Crystal  Symmetry  Functional  Remark  Formation energy referenced to the P21/c phases of KAgO2 and KAuO2 [meV atom⁻¹]
K2AgAuO4  P-1, triclinic  WC  doubtful: it includes the strain energy of another functional's geometry  -2.987